Computed values

| Compound | System | Method | Half the switched polarization along c [μC cm⁻²] |
|---|---|---|---|
| Mg-doped wurtzite ZnO with Mg on 66.7% of cation sites | (0001) film, 0% biaxial strain, Mg32Zn16O48 SQS cell, homogeneous polarization switching via the h-BN-like structure | r2SCAN | 78.4 |